Computed values

According to r2SCAN+rVV10, one NH3 molecule in amorphous carbon-doped silicon oxide (SiCOH) with a methyl/Si molar ratio of two thirds (represented by Si₂₇C₁₈O₄₅H₅₄) (at the transition state in the bottleneck of one cell, centered 1.9 Å from the nearest atom of the unperturbed glass, shortest contact H···H 2.11 Å) (remark: the glass is a bond-switching model; what the saddle joins is unconfirmed; the barrier is only a lower bound for its path; a lower path may be missing) has a maximum guest harmonic frequency in the frozen-host approximation of 3570 1/cm, a rigid-host harmonic frequency ω of guest mode 2 (in descending order of frequency) of 3550 1/cm, a harmonic wavenumber ν̃ of the 3rd highest guest mode in a rigid glass matrix of 3440 1/cm, a 4th highest harmonic frequency from the guest-only partial Hessian of 1660 1/cm, a 5th highest harmonic frequency from the guest-only partial Hessian of 1640 1/cm and a 6th highest harmonic frequency from the guest-only partial Hessian of 1060 1/cm. According to r2SCAN+rVV10, one HF molecule in Si₄₄N₆₂H₂₆ model of a-SiN:H with 20% hydrogen content (lowest-energy interstitial site of one cell, centre 2 Å from the nearest pristine host atom, shortest contact with the host H···N 1.57 Å, static configuration) (remark: the glass is a bond-switching model; for the intact gas, which may also react with the glass) has a maximum guest harmonic frequency in the frozen-host approximation of 2600 1/cm, a rigid-host harmonic frequency ω of guest mode 2 (in descending order of frequency) of 1030 1/cm, a harmonic wavenumber ν̃ of the 3rd highest guest mode in a rigid glass matrix of 970 1/cm, a 4th highest harmonic frequency from the guest-only partial Hessian of 250 1/cm, a 5th highest harmonic frequency from the guest-only partial Hessian of 170 1/cm and a 6th highest harmonic frequency from the guest-only partial Hessian of 90 1/cm.